Calculated properties

According to PBE+rVV10L, trigonal Al4Se3S (P3m1, No. 156) (remark: doubtful: it includes the strain energy of another functional's geometry) has a formation enthalpy of -0.73 eV atom⁻¹.